{"formula": "MgO", "case": "Au substitutional on Mg, lowest-energy configuration for each charge state", "xc": "r2SCAN", "remark": "the supercell may bias an open shell's anisotropy; not checked against measurements", "slope of the formation energy with tensile biaxial strain in the (001) plane (charge 0, minimum over orientations) [meV/%]": -204, "slope of the formation energy with tensile biaxial strain in the (001) plane (charge 0, maximum over orientations) [meV/%]": -46, "slope of the formation energy with tensile strain under uniaxial stress along [110] (charge 0, minimum over orientations) [meV/%]": -97, "slope of the formation energy with tensile strain under uniaxial stress along [110] (charge 0, maximum over orientations) [meV/%]": -22}
{"formula": "BH2N(C(CH3)(NCH3))(CH3) adsorbed on Ru(10-11)", "xc": "rev-vdW-DF2", "remark": "this method missed its lab check on binding energies", "harmonic free energy of adsorption at 10 Pa (200 °C) [eV]": -2.26, "harmonic free energy of adsorption at 10 Pa (300 °C) [eV]": -1.93, "harmonic free energy of adsorption at 10 Pa (400 °C) [eV]": -1.60}
{"formula": "surface obtained from bare monoclinic ZrO2(-111) by removing 6.8 O per nm² and filling the vacated sites with S", "case": "reaction O(surface) + 1/2 S2(g) → S(surface) + 1/2 O2(g), lateral cell area of 1.33 nm²", "xc": "HSE06//r2SCAN+rVV10", "remark": "not checked against measurements", "mean reaction energy (from zero up to this coverage) [eV]": 1.89}
{"formula": "beta-Si3N4", "case": "defect pair of a missing N atom and a C substitutional on Si, lowest-energy configuration for each charge state", "xc": "HSE06", "remark": "not checked against measurements", "transition level above valence band (+1/0) [eV]": 3.10, "pressure coefficient of the transition level's height above the valence band (+1/0) [meV/GPa]": 1, "pressure coefficient of the transition level's depth below the conduction band (+1/0) [meV/GPa]": 13}
{"formula": "non-crystalline Ga2O3", "case": "O atom (neighbours Ga at 1.79 Å (which has 4 O), Ga at 1.91 Å (5 O), Ga at 2.19 Å (4 O); 2.47 Å from the defect) at an O vacancy holding one H (charge -1; as H on metal; the missing O was bonded to 3 Ga; nearest metals Ga at 1.7 Å, Ga at 1.9 Å, Ga at 2.2 Å, Ga at 2.7 Å and Ga at 3.2 Å)", "xc": "r2SCAN", "remark": "not checked against measurements; a learned potential made the glass; metals trap two of the electrons, and in HSE06 such forms are almost never as stable as charge +1; without the cell's charged background, about 0.2 eV higher per unit of positive charge; with the core hole its sign may differ", "initial-state O 1s binding-energy shift (relative to its element's mean in the defect-free film) [eV]": -0.55, "initial-state O 1s binding-energy shift (relative to the same atom without the defect) [eV]": -1.12}
{"formula": "amorphous indium gallium zinc oxide with an atomic ratio of In:Ga:Zn = 5:1:3", "case": "O atom (bonded to 2 In and 2 Zn; 3.33 Å from the defect) at interstitial H (charge +1; as a hydroxyl; nearest metals In at 2.3 Å, In at 2.5 Å, In at 2.6 Å, Ga at 2.6 Å and In at 3.2 Å)", "xc": "LAK on r2SCAN geometries", "remark": "such values missed their lab check; a learned potential made the glass", "quadrupole coupling C_Q of ¹⁷O [MHz]": -2.72}
{"formula": "amorphous sp²-bonded BN", "case": "reaction B-N + NH3 → B-NH2 + H-N of one molecule with one B-N bond, at one 1.48 Å bond picked for a low transition state, with the attacked B bonded to 3 N, and the leaving N to 3 B at angles of 102° and 143° to the bond", "xc": "r2SCAN on r2SCAN+rVV10 geometries", "remark": "the same calculation in r2SCAN+rVV10 missed its lab check on reaction energies; the glass is a bond-switching model; other bonds change too", "reaction energy (from the free gas and the empty glass, negative if favourable) [eV]": -2.29}
{"formula": "wurtzite-type AlN with scandium substituted on 16.7% of the cation sites", "case": "(0001) layer biaxially strained by -3%, one quasi-random Al40Sc8N48 structure, one polar domain", "xc": "r2SCAN+rVV10", "remark": "not checked against measurements", "elastic constant C11 [GPa]": 394, "elastic constant C12 [GPa]": 180, "elastic constant C13 [GPa]": 132, "elastic constant C33 [GPa]": 372, "elastic constant C44 [GPa]": 91}
{"formula": "amorphous In-Ga-Zn oxide (In:Ga:Zn = 2:2:1)", "case": "Ga atom (bonded to 4 O; 3.87 Å from the defect) at interstitial H (charge -1; as H on metal; nearest metals In at 1.7 Å, In at 3.1 Å, In at 3.2 Å, Ga at 3.4 Å and Ga at 3.5 Å)", "xc": "LAK on r2SCAN geometries", "remark": "such values missed their lab check; a learned potential made the glass; usually not the lowest form at this charge; includes a lasting rearrangement of the glass", "quadrupole coupling C_Q of ⁷¹Ga [MHz]": -12.6}
{"formula": "TiN(111) ending in a complete oxygen layer at the would-be nitrogen sites, with every third O atom bonded to H", "case": "MoO2Cl2 adsorbed on a full inhibitor layer of trimethoxy(propyl)silane (bound by Si(nPr)(OMe)3 + H* → SiC5H13O2* + CH4O; 1.8 per nm²), 1.62 nm² periodic slab, gas held at 10 Pa", "xc": "transition-state theory on optB88-vdW//r2SCAN+rVV10", "remark": "not checked against measurements; the adsorbed precursor is ionized, so this holds only at about one per cell; with estimated vibrations", "log10 of the equilibrium fractional coverage by the intact molecule, ignoring reactions (400 °C)": -6.3}
{"formula": "polar orthorhombic (Pca21) HfO2 with La on 6.25% of the cation sites and compensating vacancies on 1.56% of the O sites", "case": "single-domain (001) epitaxial film at +2% in-plane biaxial strain, single Hf30La2O63 SQS, 1 ∥ long axis, 3 ∥ polarization defined relative to the fluorite phase", "xc": "r2SCAN+rVV10", "remark": "not checked against measurements", "elastic constant C44 [GPa]": 86, "elastic constant C55 [GPa]": 62, "elastic constant C66 [GPa]": 97}
{"formula": "hydroxylated tetragonal SrTiO3(001), SrO-ended, with 3.3 OH that bridge two Sr and 3.3 lattice OH per nm²", "case": "etch step *Sr + *OH + HCl(g) + H2O(g) → *Sr-Cl + H2O(g) + H2O(g) (HCl turning OH into H2O, with H2O as the proton's relay, with its Cl going to Sr), lateral cell area of 1.21 nm²", "xc": "r2SCAN+rVV10", "remark": "the surface is metastable, as it has a lower form", "zero-point correction to the reaction energy (from the separated reactants to the separated products) [eV]": 0.08}
{"formula": "CH3I on the bare copper (111) surface", "case": "not dissociated, surface concentration 1.14E14 cm-2", "xc": "r2SCAN+rVV10", "net Bader charge on the adsorbate [e]": 0.10, "work function change on adsorption [eV]": -1.05}
{"formula": "reaction Al(Me-amd)(CH3)2* → Al(Me-amd)(CH3)* + CH3* on Al-terminated RuAl(100)", "case": "Me-amd: N,N'-dimethylacetamidinate", "xc": "rev-vdW-DF2", "Al-C distance in the transition state (breaking bond) [Å]": 3.66, "magnitude of the transition state's imaginary frequency (rigid slab) [cm-1]": 232, "net Bader charge on the adsorbate in the transition state [e]": -0.50, "zero-point correction to the forward barrier [eV]": -0.05}
{"formula": "unpassivated, adsorbate-free Si(001) surface, 2×1", "case": "reaction P (second layer) + Si (top layer) → P (top layer) + Si (second layer) (direct exchange between the top two layers; the two bonded atoms swap places directly, with no adatom or vacancy to help), 2.36 nm² slab cell", "xc": "HSE06-D3(BJ)//r2SCAN+rVV10", "remark": "not checked against measurements; a bare dimer is flat rather than buckled in some state; a structure isn't fully relaxed; its electronic state is in doubt", "reaction energy [eV]": -0.60}
{"formula": "gaseous ZrOCl⁻", "case": "singlet, anion of: chlorooxozirconium", "xc": "ωB97X-D3(BJ)", "zero-point energy [eV]": 0.088}
{"formula": "a-Ga-Zn-O (cation ratio Ga:Zn = 1:5)", "case": "Zn atom (bonded to 4 O; 2.80 Å from the defect) at an O vacancy holding two H (charge +2; as one H on metal and a hydroxyl; the missing O was bonded to 2 Ga and 1 Zn; nearest metals Ga at 1.4 Å, Zn at 1.9 Å, Ga at 2.3 Å, Zn at 3.6 Å and Zn at 3.6 Å)", "xc": "LAK on r2SCAN geometries", "remark": "such values missed their lab check; a learned potential made the glass; includes a lasting rearrangement of the glass", "quadrupole coupling C_Q of ⁶⁷Zn [MHz]": -16.7}
{"formula": "polar orthorhombic (Pca21) HfO2 with B on 12.5% of the cation sites and compensating vacancies on 3.12% of the O sites", "case": "stress-free, one quasi-random Hf28B4O62 cell, uniform polarization reversal with oxygen crossing the cation planes, through Pbcm", "xc": "r2SCAN+rVV10", "remark": "not checked against measurements", "switching barrier [meV per formula unit]": 232.7, "energy of the reversed state relative to the start, with the dopants left in place [meV per formula unit]": -10.1, "spontaneous polarization (half the charge switched along c) [μC/cm²]": 79.5}
{"formula": "pyrrole adsorbed on fluorinated α-Al2O3(0001), with 15.3 bridging F per nm²", "case": "not dissociated, surface concentration 0.73E14 cm-2", "xc": "ωB97M-V//r2SCAN+rVV10", "remark": "not checked against measurements", "adsorption energy (negative if bound) [eV]": -0.37}
{"formula": "e + Fe(CO)(NO) → NO + Fe(CO)+ + 2e (dissociative ionization, gas phase)", "xc": "ωB97M-V//ωB97X-D3(BJ)", "remark": "not checked against measurements; unsure, as CCSD(T) disagrees; spin-contaminated", "thermochemical threshold energy at 0 K [eV]": 8.59}
{"formula": "oxygen interstitial in low-density a-InGaZnO4 with a density of 5.53 g cm⁻³", "case": "at a site where it rests at charge 0 as a peroxide ion, with O bonded to Ga at 1.86 Å, and O bonded to Zn at 2.12 Å, Zn at 2.14 Å, In at 2.22 Å, Fermi level at the conduction band minimum, against ½O2", "xc": "HSE06", "remark": "a learned potential made the glass; not checked against measurements, and a related check on crystals missed; one site in one model", "formation energy (charge 0) [eV]": 0.73, "formation energy (charge -2) [eV]": -0.60}
{"formula": "orthorhombic Ta3N5", "case": "Zr substitutional on Ta, Wyckoff position 4c, coordinated by 6 N at an average distance of 2.08 Å", "xc": "r2SCAN with HSE06 band edges", "remark": "this method missed its lab check", "highest stable charge [e]": 3, "lowest stable charge [e]": -1}
{"formula": "an adlayer of CH3O on Al/Ir-terminated IrAl(110)", "case": "1.02 nm² cell", "xc": "rev-vdW-DF2", "remark": "not checked against measurements; the surface itself rearranges", "mean formation energy per adsorbate (6.8 per nm², against CH4(g), H2O(g) and H2(g)) [eV]": 0.42, "mean formation energy per adsorbate (7.8 per nm², against CH4(g), H2O(g) and H2(g)) [eV]": 0.47, "mean formation energy per adsorbate (8.8 per nm², against CH4(g), H2O(g) and H2(g)) [eV]": 0.48, "mean formation energy per adsorbate (9.8 per nm², against CH4(g), H2O(g) and H2(g)) [eV]": 0.61, "mean formation energy per adsorbate (11.7 per nm², against CH4(g), H2O(g) and H2(g)) [eV]": 0.80}
{"formula": "adsorbed H2 on Al/Sc-terminated Al3Sc(111)", "xc": "detailed balance with unit sticking on rev-vdW-DF2", "remark": "this method missed its lab check on binding energies", "log10 of the desorption rate constant in s⁻¹ (200 °C)": 11.8, "log10 of the desorption rate constant in s⁻¹ (300 °C)": 12.1, "log10 of the desorption rate constant in s⁻¹ (400 °C)": 12.3}
{"formula": "Ti2N", "sg": "P42/mnm", "case": "oxygen trapped by the titanium vacancy, 5 Ti and 2 N around the oxygen atom", "xc": "r2SCAN+rVV10 on rescaled r2SCAN geometries", "remark": "not checked against measurements", "binding energy of interstitial O to the vacancy (positive if they attract, without zero-point energy) [eV]": 0.42, "binding energy of interstitial O to the vacancy (positive if they attract, with zero-point energy from r2SCAN) [eV]": 0.42}
{"formula": "Ag", "sg": "Fm-3m", "case": "jump of one solute Ir atom into a neighboring Ag vacancy, 2.9 Å jump with fractional vector 0, 0.5, 0.5", "xc": "LAK + a wind-force scattering model", "remark": "the same calculation in r2SCAN missed its lab check", "electron-wind coefficient K, the wind's effective charge times the resistivity (negative if pushed along the electron flow) (current along the jump) [μΩ cm]": -547}
{"formula": "non-crystalline TiO2 with 4.1 surface OH groups per square nanometer", "case": "HfCl4 adsorbed on a full inhibitor layer of butylphosphonic acid (bound by BuPO3H2 + OH* → PC4H10O3* + H2O; 3.4 per nm²), lateral cell area: 1.46 nm²", "xc": "ωB97M-V//r2SCAN+rVV10", "remark": "not checked against measurements; one patch of a glass that a learned potential made", "molecular adsorption energy (negative if bound) [eV]": -1.80}
{"formula": "gas-phase dissociation SiH(NHtBu)⁺ → SiH⁺ + NHtBu", "xc": "ωB97M-V//ωB97X-D3(BJ)", "remark": "not checked against measurements", "dissociation energy at 0 K [eV]": 4.14}
{"formula": "dried amorphous SiO2, with strained, exposed Si and 1.4 free OH per nm²", "case": "band of the Si-O stretch of O bonded to Hf and Si (mixed with the Hf-O stretch of O bonded to Hf and Si; one mode per cell) at the reacting site after the step O-H* + HfCl4 → O-HfCl3* + HCl, 1.5 nm² cell", "xc": "rev-vdW-DF2", "remark": "not checked against measurements; one small patch, and a learned potential made the glass; the product may have lower forms", "infrared intensity (per cell, field normal to the surface) [km/mol]": 100}
{"formula": "aqueous cleavage of the Si-As bond of Si(OH)3-AsH2 (a cluster model of arsenic-doped silicon) by water", "case": "extra explicit H2O: 3, medium: pure water, path: associative, not the lowest found", "xc": "LC-ωPBE-D3(BJ)/SMD//B3LYP-D4", "remark": "this method missed its lab check", "Gibbs energy barrier at 25 °C (largest rise from the reactants or any minimum reached first) [kJ/mol]": 79.6}
{"formula": "Si", "case": "defect pair of a H interstitial defect and Sn on a lattice site, C3v-symmetric defect, net charge -1", "xc": "PBEsol at r2SCAN's lattice", "bond length H-Si (at the defect, 64-site cell, one k-point) [Å]": 1.657}
{"formula": "the product complex of the gas-phase protolysis SiCl(CH3)3 + N2H4 → Si(CH3)3(NHNH2) + HCl", "case": "singlet", "xc": "ωB97X-D3(BJ)", "entropy at 298 K and 1 bar relative to the separated reactants [J/(mol K)]": -146.7, "total Hirshfeld charge on the first reactant's atoms [e]": -0.22}